Simulation summary

According to r²SCAN+rVV10, H2O adsorbed on a full inhibitor layer of bis(dimethylamino)dimethylsilane (bound by SiMe2(NMe2)2 + H* → SiC4H12N* + C2H7N; 0.7 per nm²) on amorphous SiO<sub>2</sub> with a methylated surface, used as a model of SiOCH, having 2.8 Si-CH<sub>3</sub> and 1.4 OH per square nanometer (1.45 nm² supercell) (remark: this method missed its lab check on layers' densities and losses; one patch of a glass that a learned potential made; the slab may have a lower form) has a molecular adsorption energy, E(surface + molecule) − E(surface) − E(molecule) of -0.34 eV.
At the rev-vdW-DF2//r²SCAN+rVV10 level, (1-ethyl-1,4-cyclohexadiene)(ethylbenzene)ruthenium adsorbed on a full inhibitor layer of acetic acid (bound by AcOH + NH2* → C2H3O2* + NH3; 4.3 per nm²) on amorphous Si3N4 with 4.3 NH2 and 4.3 NH per nm² (1.16 nm² cell) (remark: not checked against measurements; crowded by its periodic images; one patch of a glass that a learned potential made; the slab has a lower form) shows a molecular adsorption energy, E(surface + molecule) − E(surface) − E(molecule) of -0.83 eV.
At the r²SCAN+rVV10 level, HfCl4 adsorbed on a full inhibitor layer of butanal (bound by butanal → C4H7O* + ½ H2; 3.8 per nm²) on clean (0001) surface of ruthenium (1.57 nm² supercell) (remark: not checked against measurements; it binds more strongly between the inhibitors) shows a molecular adsorption energy, E(surface + molecule) − E(surface) − E(molecule) of -0.48 eV.
According to rev-vdW-DF2//r²SCAN+rVV10, Mo(CO)6 adsorbed on a full inhibitor layer of benzotriazole (bound by benzotriazole → C6H5N3*; 2.0 per nm²), less one molecule per cell, on clean (110) surface of tungsten (1.48 nm² supercell) (remark: not checked against measurements) has a molecular adsorption energy, E(surface + molecule) − E(surface) − E(molecule) of -0.40 eV.